Simulation summary

Formula, Space group, Case, Method, Result
zirconium ditelluride, -, "nanosheet, both in-plane lattice constants changed by +3%", r²SCAN, E_vac − E_VBM 5.0 eV
SnZnSeTe, "Pm, no. 6", -2% biaxial strain parallel to (001), PET-OMat-S (machine-learned potential), strain energy 4.067 meV per atom; direction-averaged in-plane stress σ_ip (positive for tension) -1.097 GPa